DFT results

Q: What does DFT (r2SCAN) give for CoPt3Al12 in P4/mmm (-2.25% biaxial strain in the (001) plane, other dimensions held)?
A: The nearest-neighbor distance averaged over all atoms is 2.647 angstrom, the shortest center-to-vertex distance in the Pt coordination polyhedron is 2.668 angstrom and the maximum first-shell bond length around platinum is 2.768 angstrom.

Task: estimate the DFT (r2SCAN) result for TiRh2Al in Fm-3m (on the lattice of TiCo2Al).
Answer: nearest-neighbor distance averaged over all atoms 2.511 angstrom and average Rh-site bond length (8 nearest neighbors) 2.511 angstrom

Q: What does DFT (r2SCAN) give for Pb2CdTe3 in I4/mmm (on the lattice of Hg2CdTe3)?
A: The nearest-neighbor distance averaged over all atoms is 2.991 angstrom and the average Pb-site bond length (6 nearest neighbors) is 3.074 angstrom.

Q: What does HSE06+D3 give for C7H5NO5 in P-1 (+1.5% biaxial strain in the (001) plane, other dimensions held)?
A: The nearest-neighbor distance averaged over all atoms is 1.151 angstrom, the shortest center-to-vertex distance in the H coordination polyhedron is 0.985 angstrom and the maximum first-shell bond length around hydrogen is 1.082 angstrom.

Q: What does DFT (r2SCAN) give for V2TiZr2N5 in R3m (+1.5% uniaxial strain along [0001], other dimensions held)?
A: The nearest-neighbor distance averaged over all atoms is 2.154 angstrom, the shortest center-to-vertex distance in the V coordination polyhedron is 2.123 angstrom and the maximum first-shell bond length around vanadium is 2.139 angstrom.

Q: What does DFT (r2SCAN) give for BaSrMg5Hg5 in Pmmm (on the lattice of BaSrMg5Ag5)?
A: The nearest-neighbor distance averaged over all atoms is 2.940 angstrom and the mean first-shell distance ⟨R⟩ for the Hg site is 2.919 angstrom.

Task: estimate the DFT-PBEsol result for CoCuAl2 in P4/mmm (on the lattice of RuCuAl2).
Answer: nearest-neighbor distance averaged over all atoms 2.553 angstrom and average Co-site bond length (14 nearest neighbors) 2.719 angstrom

Task: estimate the DFT (r2SCAN) result for LaYNi2Ge4 in Amm2 (+1.5% biaxial strain in the (001) plane, other dimensions held).
Answer: nearest-neighbor distance averaged over all atoms 2.562 angstrom, shortest center-to-vertex distance in the La coordination polyhedron 3.213 angstrom and maximum first-shell bond length around lanthanum 3.527 angstrom

Q: What does r2SCAN+D3(BJ) give for Ta2MoS5Se in Cm (+3% shear strain between [100] and [010])?
A: The nearest-neighbor distance averaged over all atoms is 2.439 angstrom, the shortest center-to-vertex distance in the Ta coordination polyhedron is 2.433 angstrom and the maximum first-shell bond length around tantalum is 2.598 angstrom.

Task: estimate the DFT (r2SCAN) result for BaBiCuTe3 in Cmcm (on the lattice of BaYCuTe3).
Answer: nearest-neighbor distance averaged over all atoms 2.878 angstrom and average Bi-site bond length (6 nearest neighbors) 3.094 angstrom

Task: estimate the DFT-PBEsol result for Fe7Sn in I4/mmm (-3% uniaxial strain along [001], other dimensions held).
Answer: nearest-neighbor distance averaged over all atoms 2.441 angstrom, shortest center-to-vertex distance in the Sn coordination polyhedron 2.548 angstrom and maximum first-shell bond length around tin 2.886 angstrom

Task: estimate the DFT (r2SCAN) result for MgCr2TaO6 in R3 (on the lattice of MgV2TaO6).
Answer: nearest-neighbor distance averaged over all atoms 1.993 angstrom and average Cr-site bond length (6 nearest neighbors) 2.066 angstrom

Task: estimate the hybrid DFT (HSE06) result for SrO2 in C2/c (+0.75% shear strain between [010] and [001]).
Answer: nearest-neighbor distance averaged over all atoms 1.833 angstrom, shortest center-to-vertex distance in the O coordination polyhedron 1.478 angstrom and maximum first-shell bond length around oxygen 1.478 angstrom

Q: What does DFT (r2SCAN) give for Ba2AuAg3Ge4 in P-4m2 (on the lattice of Ba2AuAg3Sn4)?
A: The nearest-neighbor distance averaged over all atoms is 2.941 angstrom and the mean first-shell distance ⟨R⟩ for the Ge site is 2.786 angstrom.

Task: estimate the HSE06+D3 result for Ne in Im-3m (+3% biaxial strain in the (001) plane, other dimensions held) (remark: doubtful: two programs disagree under rVV10).
Answer: nearest-neighbor distance averaged over all atoms 2.924 angstrom, shortest center-to-vertex distance in the Ne coordination polyhedron 2.924 angstrom and maximum first-shell bond length around neon 2.924 angstrom

Q: What does DFT (r2SCAN) give for InGa2Sb3As6 in P3m1 (on the lattice of InGa2Al3As6)?
A: The nearest-neighbor distance averaged over all atoms is 2.565 angstrom and the average Sb-site bond length (4 nearest neighbors) is 2.687 angstrom.

Q: What does hybrid DFT (HSE06) give for B8P6SbAs in Amm2 (-3.6% uniaxial strain along [001], other dimensions held)?
A: The nearest-neighbor distance averaged over all atoms is 1.949 angstrom, the shortest center-to-vertex distance in the Sb coordination polyhedron is 2.159 angstrom and the maximum first-shell bond length around antimony is 2.160 angstrom.